DFT results

HSE06 predicts that the point defect Pt_Zn in ZnInGaO4 (R3m) has an emission width at 300 K (electron capture at charge +2) of 0.67 eV.

r2SCAN+rVV10 gives the reaction Ru(CO)3(tmm·H)* + H2 → Ru(CO)2(tmm·H)(H2)* + CO on O-Ru(CO)3(tmm·H)* on amorphous SiO2 (4.1 OH nm⁻²) formed by chemisorption of Ru(tmm)(CO)3 at a surface O-H site (cell footprint 1.45 nm²) (remark: one patch of a glass that a learned potential made; the slab has a lower form) a Bader charge of the reacting Ru atom at the transition state of 1.01 e and a Bader charge of the reacting C atom at the transition state of 1.20 e.

optB88-vdW//rev-vdW-DF2 gives the reaction Mo((CH3)3CN)2* + O* → Mo(CH3C(CH2)(CH3)N)((CH3)3CN)* + OH* on Mo(111) (remark: the same calculation in rev-vdW-DF2 missed its lab check) an activation barrier from the separately adsorbed reactants of 1.00 eV.

r²SCAN gives a Zn atom (bonded to 5 O; 3.53 Å from the defect) at interstitial H (charge -1; as a hydroxyl; nearest metals In at 2.5 Å, In at 2.6 Å, Zn at 2.6 Å, Zn at 2.7 Å and In at 2.9 Å) in amorphous 5:1:6 indium-gallium-zinc oxide (remark: not checked against measurements; a learned potential made the glass; it may ionize in a larger cell; metals trap two of the electrons, and in HSE06 such forms are almost never as stable as charge +1; includes a lasting rearrangement of the glass; without the cell's charged background, about 0.2 eV higher per unit of positive charge; with the core hole its sign may differ) an initial-state Zn 1s binding-energy shift (relative to its element's mean in the defect-free film) of -0.28 eV and an initial-state Zn 1s binding-energy shift (relative to the same atom without the defect) of -0.08 eV.

ωB97M-V/SMD//B3LYP-D4 gives IM2 (aqueous Ge–Si cleavage by HF2⁻, GeF3-SiH3 cluster model of SiGe) (3 further explicit waters, etchant at 1 mol/L, associative path; at this point: adduct) a Ge-Si Wiberg bond order (bond to the leaving group) of 0.89, an intrinsic atomic orbital charge on the central Ge of 1.48 e and an intrinsic atomic orbital charge on the leaving Si of 0.36 e.

harmonic transition-state theory on r2SCAN+rVV10//rev-vdW-DF2 gives the reaction Ru(EtCp)(dmpd)* + O* → Ru(cyclo[C(CHCH3)CHCHCHCH])(dmpd)* + OH* on Ru(10-11) (dmpd: 2,4-dimethylpentadienyl) (remark: the same calculation in rev-vdW-DF2 missed its lab check on barriers; close to its periodic image, so may depend on the cell's size) a log10 of the backward rate constant in s⁻¹ (300 °C, per site at unit coverages) of -24.3.

DD-r2SCAN predicts that the C_O–H_i complex in monoclinic HfO2 (O site with 3 Hf ligands, mean bond length 2.08 Å, net spin moment 0 μB when the charge is +3 and 1 μB when it is +2, metastable geometry at charge +2) (remark: it has rearranged away from the named sites; one charge is never the lowest (negative U)) has a transition level above valence band (+3/+2) of 5.07 eV and a transition level below conduction band (+3/+2) of 1.51 eV.

r2SCAN+rVV10 gives a C atom (in C5H7O2; bonded to O and 2 C; one of 2 alike) of reacted acetylacetone (enol) (split into C5H7O2 (on Al) and H (on O)) on clean α-Al2O3(0001) (θ = 0.73 nm⁻²) (remark: other products may be lower) a bond length C-O of 1.28 Å, a shortest bond length C-C of 1.41 Å, a longest bond length C-C of 1.49 Å and a height above the adsorbate-free surface's top heavy atom of 2.7 Å.